Calculated properties

orthorhombic rubidium silver bromide RbAg3Br6 [Cmmm] / WC (remark: doubtful: it includes the strain energy of another functional's geometry) / heat of formation -0.70 eV per atom
Sc2Rh4TlAl [P4/mmm] / HSE06 hybrid DFT / volume 15.7 Å^3/atom
tetragonal chromium cobalt copper nitride CrCo2CuN [P4/mmm] / GGA-PBEsol / D_calc 8.048 g/cm^3 / average nearest-neighbor distance 2.005 angstrom / a-axis lattice constant 3.694 angstrom / cell length c 3.741 angstrom / Cu-site bond length averaged over the 12 nearest neighbours 2.623 angstrom
tetragonal ruthenium aluminum boride RuAl2B2 [P4/mbm] / SevenNet-0 (machine-learned potential) / volume 10.3 Å^3/atom